DFT results

DFT (r2SCAN) gives Ru diffusion by exchange with a vacancy in N$_{3}$Nb$_{4}$ in I4/mmm, no. 139 (on Nb's site, paired with a vacancy of Nb) (remark: not checked against measurements) a solute–vacancy binding energy (positive = attractive) of 0.11 eV.
RPBE on r²SCAN geometries predicts that Au diffusion by exchange with a vacancy in nickel monoaluminide (NiAl) in Pm$\bar{3}$m, no. 221 (on Ni's site, paired with a vacancy of Ni) (remark: not checked against measurements) has a solute–vacancy binding energy (positive = attractive) of 0.08 eV.
PBEsol on r²SCAN geometries predicts that vacancy-assisted diffusion of substitutional Ru on Ta sites in N$_{3}$Ta$_{4}$ in I4/mmm, no. 139 (an ordered alloy) (remark: not checked against measurements) has a solute–vacancy binding energy (positive = attractive) of -0.11 eV.
DFT (r2SCAN) gives Ti diffusion by exchange with a vacancy in copper dialuminide (CuAl$_{2}$) in I4/mcm, no. 140 (on Al's site, paired with a vacancy of Al) (remark: not checked against measurements) a solute–vacancy binding energy (positive = attractive) of 0.79 eV.
PBEsol on r²SCAN geometries predicts that Mo diffusion by exchange with a vacancy in diniobium nitride (Nb$_{2}$N) in P$\bar{3}$1m, no. 162 (on Nb's site, paired with a vacancy of Nb) (remark: not checked against measurements) has a solute–vacancy binding energy (positive = attractive) of 0.18 eV.
PBEsol on r²SCAN geometries gives Fe diffusion by exchange with a vacancy in ruthenium aluminide (RuAl) in Pm$\bar{3}$m, no. 221 (on Ru's site, paired with a vacancy of Ru) (remark: not checked against measurements) a solute–vacancy binding energy (positive = attractive) of 0.05 eV.
PBEsol on r²SCAN geometries predicts that W diffusion by exchange with a vacancy in nickel monosilicide (NiSi) in Pnma, no. 62 (on Ni's site, paired with a vacancy of Ni, axes b < a < c) (remark: not checked against measurements) has a solute–vacancy binding energy (positive = attractive) of 0.10 eV.
RPBE on r²SCAN geometries predicts that Si diffusion by exchange with a vacancy in tungsten carbide (WC) in P$\bar{6}$m2, no. 187 (on W's site, paired with a vacancy of W) (remark: not checked against measurements) has a solute–vacancy binding energy (positive = attractive) of 0.86 eV.
DFT (r2SCAN) gives Mo diffusion by exchange with a vacancy in cobalt disilicide (CoSi$_{2}$) in Fm$\bar{3}$m, no. 225 (on Co's site, paired with a vacancy of Co) (remark: not checked against measurements; a structure wasn't relaxed in its final electronic state) a solute–vacancy binding energy (positive = attractive) of 0.82 eV.
PBEsol on r²SCAN geometries gives Ru diffusion by exchange with a vacancy in hafnium mononitride (HfN) in Fm$\bar{3}$m, no. 225 (on Hf's site, paired with a vacancy of Hf) (remark: not checked against measurements) a solute–vacancy binding energy (positive = attractive) of 0.00 eV.
PBEsol on r²SCAN geometries gives Cu diffusion by exchange with a vacancy in molybdenum mononitride (MoN) in Pnma, no. 62 (on Mo's site, paired with a vacancy of Mo, axes b < c < a) (remark: not checked against measurements; the perfect host can distort, which makes this less sure; a structure wasn't relaxed in its final electronic state) a solute–vacancy binding energy (positive = attractive) of 0.20 eV.
RPBE on r²SCAN geometries gives Ru migration by the vacancy mechanism in TiC in Fm-3m (on C's site, paired with a vacancy of C) (remark: not checked against measurements) a solute–vacancy binding energy (positive = attractive) of 0.62 eV.